Formula, Space group, Method, Volume [Å³ per atom]
ZrV2C2, R-3m, r²SCAN+SOC, 12